{"compound": "Pt4RuTa", "space_group": "F-43m", "method": "HISS", "calculated band gap [eV]": 0.00}